First-principles data

At the DFT-HSE06 level, Ge on Ga's site with added H near the interface of Si3N4 on the polar faces of GaN (d = 3.2 Å into GaN, interface 1: Ga-polar GaN(0001)/Si3N4) (remark: one site in one model; not checked against measurements) shows a binding energy (positive if bound) relative to interstitial H 4.9 Å into the GaN (Fermi level at the CBM of GaN) of 0.80 eV.